DFT results

## short-circuited CoSi2(111)/wz-Al0.75Y0.25N(0001)/CoSi2(111) heterostructure with each electrode terminated by its Si plane, 8 cation planes thick, ordered alloy with zigzag chains of the rarer cation, fluorite-type CoSi2 strained to fit the film, abrupt single-domain model, at the interface that the polarization points toward
r2SCAN+rVV10 results
remark: not checked against measurements; an electrode reconstructed
areal density of contacts from the film's Al to the electrode's Si: 8.1 per nm²
shortest length of contacts from the film's Al to the electrode's Si: 2.54 Å
mean length of contacts from the film's Al to the electrode's Si: 2.65 Å
areal density of contacts from the film's Al to the electrode's Co: 2.7 per nm²
shortest length of contacts from the film's Al to the electrode's Co: 2.85 Å
mean length of contacts from the film's Al to the electrode's Co: 2.85 Å